Calculated properties

Crystal; Symmetry; Method; Result
In₆Ga; C2/m; DFT (r2SCAN); energy above the convex hull 43 meV per atom
V₃Mn₂Al₃; Immm; DFT (r2SCAN); energy above the convex hull 34 meV per atom
ZrTiMn4; C2/m; DFT (r2SCAN); energy above the convex hull 9 meV per atom
Sr₅Sn₂As; I4/mcm; DFT (r2SCAN); "energy above the convex hull 78 meV per atom; cohesive energy 3.16 eV per atom; D_calc 4.39 g/cm³; E_form (SOC) -0.867 eV per atom"
La₂CrNi₃As₄; P-4m2; DFT (r2SCAN); energy above the convex hull 54 meV per atom
Tl₂SnTeSe₅; Cmc2₁; r2SCAN+rVV10; energy above the convex hull 11 meV per atom
Y₆IO₁₂; R-3; DFT (r2SCAN); "energy above the convex hull 12 meV per atom; cohesive energy 6.33 eV per atom; D_calc 5.40 g/cm³; E_form (SOC) -3.165 eV per atom"
RbMnH₂Cl₈; P-1; r2SCAN+U+rVV10; "energy above the convex hull 90 meV per atom; D_calc 2.47 g/cm³"